Simulation summary

According to AM05, SiSn (P-3m1) has a lowest zone-center optical phonon frequency (negative if imaginary) of 42.95 cm-1.

At the PBEsol+DMFT level, FeRu2Rh (I-4m2) (remark: not the ground state) shows a largest persistent d-electron local moment in the paramagnet of 1.395 Bohr magnetons, a maximum equal-time d-shell moment of 2.256 Bohr magnetons and a mass enhancement m*/m of 1.978.

At the DFT-r2SCAN level, Li2CaZrAs4 (P4mm) (under biaxial strain of +1.5% in the (110) plane, other dimensions fixed) shows an average DOS within approximately ±0.2 eV of the Fermi level of 0.316 states/eV per atom, a strain energy Es of 3.516 meV/atom and a mean biaxial stress (tension positive) of 2.085 GPa.

According to PET-OMat-S (machine-learned potential), Pb3HgZn3S7 (R3m) has a cell volume per atom of 27 A^3/atom.

According to DFT (LDA), Ni5Cu (P-6m2) (under biaxial strain of +1.5% in the (0001) plane) has an average DOS within approximately ±0.2 eV of the Fermi level of 1.721 states/eV per atom, a spin polarization near EF of -77.36 %, a maximum atom-resolved spin moment of 0.635 Bohr magnetons, a MCA energy (positive for easy-axis anisotropy) of 0.005 meV/atom, a magnetocrystalline anisotropy energy per unit volume (positive values favor an easy axis) of 0.075 MJ/m³ and an atomic orbital magnetic moment (most magnetic element) of 0.045 Bohr magnetons.

According to optPBE-vdW, Si3N (Cmmm) (at 1.5 gigapascals) has a cell volume per atom of 28 A^3/atom.

At the rSCAN level, RbCuGe2 (P42/mmc) shows an effective mass of electrons of 0.20 m_0.

At the LAK level, AlO (Imm2) (under biaxial strain of -1% in the (010) plane) shows a cell volume per atom of 15 A^3/atom.